Computed values

1. BiSnPt₆ (Cmcm, orthorhombic): DFT (r2SCAN) calculated band gap Eg 0.00 eV
2. MgSe (Pm-3n): DFT (r2SCAN) calculated band gap Eg 2.98 eV; vs experiment: MgSe (zinc blende, F-43m): band gap 4.05 eV (300 K)
3. ordered Sn₀.₅Ge₀.₅F₃ (P312, trigonal): hybrid DFT (HSE06) calculated band gap Eg 4.58 eV
4. KAlTeSe (C2/c): hybrid DFT (HSE06) calculated band gap Eg 3.37 eV
5. ordered RuGe₀.₁₂₅Si₀.₈₇₅ (Pm3̄m, cubic): DFT (PBEsol) calculated band gap Eg 0.00 eV
6. ReNbO₆ (P4̄2₁m, tetragonal), no spin: r²SCAN+rVV10 calculated band gap Eg 2.33 eV
7. PtPdCd₂Sm₄O₁₂ (R3, rhombohedral): hybrid DFT (HSE06) (remark: 4f levels left out) calculated band gap Eg 2.87 eV
8. datolite-type GdGeBO₅: hybrid DFT (HSE06) calculated band gap Eg 6.18 eV
9. Mo3O8(NO3)2 (Imm2): hybrid DFT (HSE06) calculated band gap Eg 3.14 eV
10. Cs₂SH₂Se (P4/m, tetragonal): hybrid DFT (HSE06) calculated band gap Eg 4.23 eV
11. B6AsP5 (P3m1): hybrid DFT (HSE06) calculated band gap Eg 1.59 eV
12. AgYCa₂AsBr₅ (R3̄m, rhombohedral): hybrid DFT (HSE06) calculated band gap Eg 2.31 eV
13. UTh₂Y₂O₁₀ (R3̄m, rhombohedral): hybrid DFT (HSE06) calculated band gap Eg 3.00 eV
14. K2Sn2O3 (P42/nnm): hybrid DFT (HSE06) calculated band gap Eg 1.91 eV
15. Mo₃O₈ (P2₁, monoclinic): r²SCAN+U calculated band gap Eg 0.88 eV
16. HfSc₂HgS₆ (C2/m, monoclinic): HSEsol calculated band gap Eg 2.16 eV
17. Hf₂UC₃ (P3̄m1, trigonal): DFT (r2SCAN) calculated band gap Eg 0.00 eV
18. x-Ca₂SiO₄ (P2₁/c, monoclinic): hybrid DFT (HSE06) calculated band gap Eg 6.13 eV
19. CsNb3O8 (Cmcm): hybrid DFT (HSE06) calculated band gap Eg 4.13 eV
20. Yb3AsN (Pnma): hybrid DFT (HSE06) calculated band gap Eg 0.39 eV
21. HfScLi₂N₃ (R3m, rhombohedral): r²SCANh calculated band gap Eg 2.44 eV
22. InGeAsO₆ (P3̄1c, trigonal): DD-r²SCANH with spin-orbit coupling calculated band gap Eg 5.24 eV
23. half-Heusler BiNiMg: DFT (r2SCAN) calculated band gap Eg 0.00 eV
24. CaCu2O2 (I41/amd): DFT (r2SCAN) calculated band gap Eg 1.70 eV